DFT results

Task: estimate the r²SCAN+D3(BJ) result for Pt3ZrTeSe7 in P3m1 (-1.5% strain applied along the [11-20] axis).
Answer: lattice constant a 3.771 Å, lattice constant c 22.38 Å, density 8.251 g/cm³, mean distance to the nearest neighbour 2.569 Å, shortest distance from Se to its first shell of neighbours 2.511 Å and longest distance from Se to its first shell of neighbours 2.696 Å

Task: estimate the r²SCAN+SOC result for Hf2Te in C2/m ((001) in-plane biaxial strain of +1%).
Answer: density of states within about 0.4 eV of the Fermi level 0.671 states/eV per atom